Computed values

When WAs [No. 186] is calculated with r2SCAN, the enthalpy of formation is 0.49 eV per atom.
We ran PET-MAD-S 1.6+D3(BJ) (machine-learned potential) on Cs$_2$SiF$_6$ [No. 225] and found that its enthalpy of formation is -3.48 eV per atom. Experimentally, it has a formation enthalpy of -2801 kJ/mol (298 K).
We ran r2SCAN on Sn$_4$S$_2$SeTe [No. 6] (remark: doubtful: it includes the strain energy of another functional's geometry) and found that its enthalpy of formation is -0.40 eV per atom.
When Co$_2$Ni [No. 140] is calculated with SCAN (remark: doubtful: it includes the strain energy of another functional's geometry), the enthalpy of formation is 0.20 eV per atom.
When In$_2$PN [No. 123] is calculated with PET-OMat-S (machine-learned potential), the enthalpy of formation is 0.41 eV per atom.
We ran PBEsol on SnBiSbTe$_4$ [No. 119] and found that its enthalpy of formation is -0.08 eV per atom.
We ran PBE on CaPbSn2Se6 [P4/mmm] (remark: doubtful: it includes the strain energy of another functional's geometry) and found that its enthalpy of formation is -0.22 eV per atom.
When Mg$_4$Zn$_3$O$_7$ [No. 166] (R$\bar{3}$m-type order, 43% pairs of dissimilar atoms) is calculated with MACE-MPA-0 (machine-learned potential), the enthalpy of formation is -2.23 eV per atom.
We ran PBEsol on ScGaAl$_2$O$_6$ [No. 146] and found that its enthalpy of formation is -2.94 eV per atom.
When PbCaSn$_2$O$_6$ [No. 121] is calculated with r2SCAN, the enthalpy of formation is -2.03 eV per atom.
We ran revTPSS on ScTaO$_4$ [No. 115] (remark: doubtful: it includes the strain energy of another functional's geometry) and found that its enthalpy of formation is -3.03 eV per atom.
We ran PET-MAD-S 1.6 (machine-learned potential) on MgGeSn$_2$N$_4$ [No. 82] and found that its enthalpy of formation is -0.07 eV per atom.
When La$_2$CoTiO$_6$ [No. 225] is calculated with PBEsol, the enthalpy of formation is -2.91 eV per atom.
We ran PBE+D3(BJ) on SnC$_7$ [No. 215] and found that its enthalpy of formation is 1.30 eV per atom.
We ran PBE on TaNbP$_2$ [No. 5] and found that its enthalpy of formation is -1.00 eV per atom.
We ran LDA on TiSiO4 [F-43m] and found that its enthalpy of formation is -3.10 eV per atom.
We ran SevenNet-0 (machine-learned potential) on GeSi$_7$C$_8$ [No. 156] and found that its enthalpy of formation is -0.19 eV per atom.
When CuPtMn$_2$ [No. 216] is calculated with AM05 (remark: not the ground state; doubtful: it includes the strain energy of another functional's geometry), the enthalpy of formation is 0.05 eV per atom.
We ran PBEsol on La$_2$ScTa [No. 25] and found that its enthalpy of formation is 0.46 eV per atom.
We ran PET-OMat-S+D3(BJ) (machine-learned potential) on Sn3S2Se4 [C2/m] (C2/m order with 33% unlike pairs) and found that its enthalpy of formation is -0.43 eV per atom.
When W$_2$MoO$_9$ [No. 164] is calculated with AM05 (remark: doubtful: it includes the strain energy of another functional's geometry), the enthalpy of formation is -1.99 eV per atom.
When AlPN$_2$ [No. 51] is calculated with MACE-MPA-0 (machine-learned potential) (remark: doubtful: it includes the strain energy of another functional's geometry), the enthalpy of formation is -0.16 eV per atom.
We ran LDA on HgZn$_5$O$_6$ [No. 156] (remark: doubtful: it includes the strain energy of another functional's geometry) and found that its enthalpy of formation is -1.57 eV per atom.
When ScAl$_3$O$_6$ [No. 146] is calculated with PBEsol, the enthalpy of formation is -3.20 eV per atom.
We ran PBE on MoTaS$_4$ [No. 187] (remark: doubtful: it includes the strain energy of another functional's geometry) and found that its enthalpy of formation is -1.00 eV per atom.
We ran optB88-vdW on ReSTe [No. 160] and found that its enthalpy of formation is -0.04 eV per atom.
We ran PBEsol on SrZn2PAs [P3m1] and found that its enthalpy of formation is -0.67 eV per atom.
We ran MACE-MPA-0 (machine-learned potential) on Ta$_4$C$_3$ [No. 160] and found that its enthalpy of formation is -0.62 eV per atom.
We ran PW91 on GaAlAsSb [No. 25] (remark: doubtful: it includes the strain energy of another functional's geometry) and found that its enthalpy of formation is -0.28 eV per atom.
We ran revPBE on WMoSe$_2$Te$_2$ [No. 187] (remark: doubtful: it includes the strain energy of another functional's geometry) and found that its enthalpy of formation is -0.27 eV per atom.
We ran r2SCAN on SnHf2O6 [C2] (remark: doubtful: it includes the strain energy of another functional's geometry) and found that its enthalpy of formation is -2.84 eV per atom.
When cubic perovskite PbZrO$_3$ (Pm-3m starting model) is calculated with PBE, the enthalpy of formation is -2.44 eV per atom.